DFT results

PbSnGe3Si3 [Pm, #6], (001) in-plane biaxial strain of +1%; PET-OMAD-S (machine-learned potential) (remark: without LO-TO splitting); maximum zone-center phonon frequency (no LO-TO splitting) 373 cm^-1